Simulation summary

compound & symmetry & case & method & result \\
\hline
TlBiS2 (thallium bismuth disulfide) & R-3m, no. 166 & under 1 GPa pressure & DFT (PBEsol) & softest optical mode frequency at q = 0 (negative if unstable) 46.75 cm⁻¹ \\
Sc3Zr & P4/mmm, no. 123 & - & DFT (PBEsol) & B_0 63 GPa \\
TiTaAgAl5 & P4/mmm & - & DFT (r2SCAN) & calculated density 6.055 g/cc; average nearest-neighbour interatomic distance 2.732 Å; unit-cell parameter a 3.864 Å; cell length c 8.663 Å; average distance from the Ag site to its 12 nearest neighbors 2.851 Å \\
ordered Ba0.5Sr0.5Te & R3m, no. 160 & - & DFT-LDA & formation energy per atom -1.72 eV/atom \\